DFT results

When a (010)-oriented surface of Mg2HgSe3 (space group Cc, No. 9) (film 12.7 angstroms in thickness) is calculated with r2SCAN, the surface energy is 0.37 J/m².
We ran HSE06 on a (100)-oriented surface of Zn2GaPN4 (space group I-4, No. 82) (film 6.7 angstroms in thickness) (remark: doubtful: it includes the strain energy of another functional's geometry) and found that its surface energy is 3.01 J/m².